{"formula": "Al1 Ga4 In1 Sb6", "sg": "No. 156", "case": "uniaxial strain ∥ [11-20]: -3%", "xc": "DFT (PBEsol)", "wavenumber of the lowest-lying optical phonon at the Brillouin zone centre (negative if imaginary) [cm-1]": 25.52}
{"formula": "Cu1 Hf3 N4", "sg": "No. 221", "xc": "DFT (PBEsol)", "wavenumber of the lowest-lying optical phonon at the Brillouin zone centre (negative if imaginary) [cm-1]": 92.28, "λ_e-ph": 0.398, "electronic MFP λ_e (T = 300 K) [nm]": 7.252}
{"formula": "TaMoCo2", "sg": "Pmmm", "xc": "DFT (PBEsol)", "wavenumber of the lowest-lying optical phonon at the Brillouin zone centre (negative if imaginary) [cm-1]": 81.35, "λ_e-ph": 0.708, "electronic MFP λ_e (T = 300 K) [nm]": 4.676}
{"formula": "Ge1 Lu3 S2", "sg": "No. 164", "xc": "DFT (PBEsol)", "wavenumber of the lowest-lying optical phonon at the Brillouin zone centre (negative if imaginary) [cm-1]": 76.36, "phonon contribution to the basal-plane electrical resistivity at 300 K [uOhm cm]": 32.59, "phonon-induced electrical resistivity in the c direction at 300 K [uOhm cm]": 38.35, "λ_e-ph": 0.409, "electronic MFP λ_e (T = 300 K) [nm]": 5.960}
{"formula": "TiNbZn2", "sg": "P4/mmm", "xc": "PET-MAD-S 1.6 (machine-learned potential)", "wavenumber of the lowest-lying optical phonon at the Brillouin zone centre (negative if imaginary) [cm-1]": 161.9}
{"formula": "SrCu4Sb2", "sg": "R-3m", "xc": "HSE06 hybrid DFT", "wavenumber of the lowest-lying optical phonon at the Brillouin zone centre (negative if imaginary) [cm-1]": 19.41}
{"formula": "Hf1 In1 Nb1 Zn1", "sg": "No. 99", "xc": "r2SCAN meta-GGA", "wavenumber of the lowest-lying optical phonon at the Brillouin zone centre (negative if imaginary) [cm-1]": 92.67}
{"formula": "Ga2 La2 Se3 Te1", "sg": "No. 6", "xc": "r2SCAN meta-GGA", "wavenumber of the lowest-lying optical phonon at the Brillouin zone centre (negative if imaginary) [cm-1]": 69.91}
{"formula": "Mo2 Nb1 Se8 W1", "sg": "No. 25", "xc": "r2SCAN+D3(BJ)", "wavenumber of the lowest-lying optical phonon at the Brillouin zone centre (negative if imaginary) [cm-1]": 24.34}
{"formula": "Mg3 Se2 Te3 Zn2", "sg": "No. 160", "case": "biaxially strained by +1% in the (10-10) plane", "xc": "r2SCAN meta-GGA", "wavenumber of the lowest-lying optical phonon at the Brillouin zone centre (negative if imaginary) [cm-1]": 29.08}
{"formula": "Co1 Ni5", "sg": "No. 189", "xc": "SevenNet-0 (machine-learned potential)", "wavenumber of the lowest-lying optical phonon at the Brillouin zone centre (negative if imaginary) [cm-1]": 139.2}
{"formula": "C1 O1 V2", "sg": "No. 141", "xc": "HISS", "wavenumber of the lowest-lying optical phonon at the Brillouin zone centre (negative if imaginary) [cm-1]": -717.9}